r²SCAN+rVV10 gives Na2TaNiSe4 (C2/c) a total magnetic moment per atom of 0.0 μ_B/atom.

r²SCAN+rVV10 predicts that trigonal HfP$_{2}$O$_{6}$F$_{2}$ (P$\bar{3}$m1) has a total magnetic moment per atom of 0.0 μ_B/atom.

r2SCAN gives monoclinic ZrBeAsP (Cc) a total magnetic moment per atom of 0.0 μ_B/atom.

HSE06 gives δ-gallium oxide a total magnetic moment per atom of 0.0 μ_B/atom.

HSE06 gives K3Cr(O2)4 (I-42m) (remark: the magnetic order is undecided) a total magnetic moment per atom of 0.1 μ_B/atom.

r2SCAN gives ThFeC (P42/mmc) a total magnetic moment per atom of 0.0 μ_B/atom.

r²SCAN+U predicts that orthorhombic Mn$_{16}$O$_{3}$SeF$_{24}$ (I222) has a total magnetic moment per atom of 0.0 μ_B/atom.

r²SCAN+rVV10 gives orthorhombic NaTe (Pbcn) a total magnetic moment per atom of 0.0 μ_B/atom.

r²SCAN+U gives Al2WO6 (P-31m) a total magnetic moment per atom of 0.0 μ_B/atom.

r²SCAN+rVV10 gives tetragonal Na$_{3}$Mg$_{2}$F$_{7}$ (I4/mmm) a total magnetic moment per atom of 0.0 μ_B/atom.

r2SCAN gives monoclinic CoTi$_{2}$S$_{4}$ (C2/m) a total magnetic moment per atom of 0.0 μ_B/atom.

r²SCAN+rVV10 gives rhombohedral NaPrSe$_{2}$ (R$\bar{3}$m) (remark: 4f moments left out) a total magnetic moment per atom of 0.0 μ_B/atom.

HSE06 predicts that tetragonal CuIn$_{2}$PSe$_{2}$ (I$\bar{4}$m2) has a total magnetic moment per atom of 0.0 μ_B/atom.

optB86b-vdW gives monoclinic RbAgBi$_{2}$O$_{4}$ (C2/m) a total magnetic moment per atom of 0.0 μ_B/atom.

PBEsol predicts that orthorhombic Sc$_{3}$MgAl (Cmcm) has a total magnetic moment per atom of 0.0 μ_B/atom.

r²SCAN+U gives monoclinic Bi$_{16}$CdNi$_{7}$O$_{48}$ (C2/m) (remark: the magnetic order is undecided) a total magnetic moment per atom of 0.0 μ_B/atom.